Simulation summary

Crystal; System; Method; Remark; Result
Si dangling bond back-bonded to three C atoms near the SiO2/4H-SiC(11-20) interface; 0.8 Å into the 4H-SiC from interface 1, total charge 0, reaction: Si-H + H2O → Si-OH + H2; r²SCAN; "one path at one site in one model; the reactants have a lower arrangement; not checked against measurements"; reactant-state energy measured from the neutral passivated site and a gas-phase H2O molecule at infinite separation -0.23 eV
Si DB with N_2O backbonding near the Si4O5N2/Si(001) interface; 1.9 Å into the amorphous Si4O5N2 from interface 1, total charge 0, reaction: Si-F + H2O → Si-OH + HF; r²SCAN; "one path at one site in one model; not checked against measurements"; "reactant-state energy measured from the neutral passivated site and a gas-phase H2O molecule at infinite separation -0.41 eV; energy of the transition state with respect to a lone neutral passivated site and a free H2O molecule 1.55 eV; product-state energy referenced to the isolated neutral passivated defect and gaseous H2O -0.12 eV"
DB_Si (back-bonded to 1 Ge + 1 O + 1 Si) in the near-interface region of SiO2/Si0.5Ge0.5(001) with Si0.5Ge0.5 strained in plane to Si; 0.7 Å into the Si0.5Ge0.5 from interface 2, total charge 0, reaction: Si-H + H2O → Si-OH + H2; HISS; "one path at one site in one model; the bonds that change differ from those named; an end point may not be fully relaxed; not checked against measurements"; "reactant-state energy measured from the neutral passivated site and a gas-phase H2O molecule at infinite separation 0.39 eV; energy of the transition state with respect to a lone neutral passivated site and a free H2O molecule 2.15 eV; product-state energy referenced to the isolated neutral passivated defect and gaseous H2O 0.51 eV"
dangling bond of Si3≡Si• type near the Si(001)/HfSiO4 interface; 0.5 Å into the Si from interface 2, the lower (001) face of Si against HfSiO4, total charge 0, reaction: Si-F + H2O → Si-OH + HF; r2SCAN+rVV10; "one path at one site in one model; an end point may not be fully relaxed; not checked against measurements"; "reactant-state energy measured from the neutral passivated site and a gas-phase H2O molecule at infinite separation -0.36 eV; energy of the transition state with respect to a lone neutral passivated site and a free H2O molecule 0.22 eV; product-state energy referenced to the isolated neutral passivated defect and gaseous H2O -0.38 eV"
germanium dangling bond with two O back-bonds and one Ge back-bond near the GeO2/Ge(001) interface (model no. 2); 1.1 Å into the amorphous GeO2 from interface 1, total charge 0, reaction: Ge-H + H2O → Ge-OH + H2; RPBE; "one path at one site in one model; an end point may not be fully relaxed; not checked against measurements"; "reactant-state energy measured from the neutral passivated site and a gas-phase H2O molecule at infinite separation 0.55 eV; energy of the transition state with respect to a lone neutral passivated site and a free H2O molecule 2.20 eV; product-state energy referenced to the isolated neutral passivated defect and gaseous H2O 0.95 eV"